{"formula": "K2EuWO4(PO4)", "sg": "Ibca", "xc": "r2SCAN", "⟨V_Bader⟩(K) [Å^3]": 20.7, "⟨V_Bader⟩(Eu) [Å^3]": 14.4, "⟨V_Bader⟩(W) [Å^3]": 12.0, "⟨V_Bader⟩(P) [Å^3]": 2.8, "⟨V_Bader⟩(O) [Å^3]": 17.5}
{"formula": "Ta3SiC2", "sg": "P63/mmc", "xc": "r2SCAN", "imaginary dielectric function ε2 (interband only) at 0.5 eV": 80, "imaginary dielectric function ε2 (interband only) at 0.75 eV": 69, "imaginary dielectric function ε2 (interband only) at 1 eV": 48, "imaginary dielectric function ε2 (interband only) at 1.25 eV": 31, "imaginary dielectric function ε2 (interband only) at 1.5 eV": 24, "imaginary dielectric function ε2 (interband only) at 2 eV": 21}
{"formula": "YInAl intermetallic", "sg": "P-6m2, hexagonal", "xc": "r2SCAN", "unscreened free-electron (Drude) plasma energy [eV]": 4.50, "lowest of the three principal unscreened plasma energies [eV]": 3.89, "lowest plasmon energy [eV]": 13.45, "solar absorptance of an opaque sample [%]": 43, "luminous transmittance T_lum for a 10 nm thin film [%]": 18, "spectral width of the indefinite-permittivity range [eV]": 0.00}
{"formula": "C₈H₆Cl₂O₂", "sg": "P-1, triclinic", "xc": "r2SCAN+rVV10", "elastic stiffness C44 [GPa]": 10.8, "elastic stiffness C55 [GPa]": 6.7, "elastic stiffness C66 [GPa]": 4.2, "elastic stiffness C14 [GPa]": -0.3, "elastic stiffness C15 [GPa]": 0.8, "elastic stiffness C16 [GPa]": 0.7}
{"formula": "BaPt2SnBi", "sg": "P21/m", "xc": "r2SCAN+rVV10", "density of states at the Fermi level with spin-orbit coupling [per eV per atom]": 0.46}
{"formula": "LaPuNIBr2", "sg": "C2/m", "xc": "r2SCAN+rVV10", "formation enthalpy [eV/atom]": -1.94}
{"formula": "Rb2HgCl4", "sg": "P21/m", "xc": "r2SCAN+rVV10", "Hg–Cl nearest-neighbor distance [angstrom]": 2.47, "Rb–Cl nearest-neighbor distance [angstrom]": 3.25}
{"formula": "AgCdF6", "sg": "P-1", "xc": "r2SCAN shifted to the HSE06 gap", "long-wavelength index of refraction": 2.07, "ε_inf": 4.28, "refractive index at 589 nm": 2.34, "Δn(λ → ∞)": 0.135, "Δn(589 nm)": 0.312, "absorption threshold for vertical transitions at α = 1 μm⁻¹ [eV]": 1.97}